According to r²SCAN, an O vacancy near the interface of monoclinic HfO2 with its (001) face on amorphous SiO2 (a-SiO2 side, 2.0 Å from interface 1, site with 2 Si nearest neighbors) (remark: one site in one model; a metastable level in HSE06; a nearby site is lower; a lower state of another sort isn't counted; the same calculation in HSE06 missed its lab check) has a (+1/0) charge transition level above the VBM of monoclinic HfO2 of 3.29 eV.